rhombohedral Sn4SSe3 (space group #166) by HSE06 -> atomic volume 26.4 Å³/atom
orthorhombic scandium indium zinc selenide (ScInZnSe3) (space group #63), under biaxial strain of +1% in the (010) plane by HSE06 -> atomic volume 25.5 Å³/atom
tetragonal intermetallic Ti3Li (space group #123) by HSE06 -> atomic volume 18.3 Å³/atom
TlBiO4 (space group Cmmm) by HSE06 (remark: doubtful: the cells may differ in a second way, such as a distortion that only some of them made, so their differences needn't come from the stated change) -> atomic volume 14.1 Å³/atom
Ir5Pt (space group Cmmm) by r²SCAN+rVV10 -> atomic volume 14.3 Å³/atom
CaRu2Al3 (space group P4/mmm) by LDA -> atomic volume 15.8 Å³/atom
Co3Ni (space group P-6m2) by r²SCAN -> atomic volume 10.6 Å³/atom
tetragonal SrRu2SiGe (space group #107) by PBEsol (remark: doubtful: it relaxed to a cell whose proportions differ from the given one's by over 8%) -> atomic volume 18.2 Å³/atom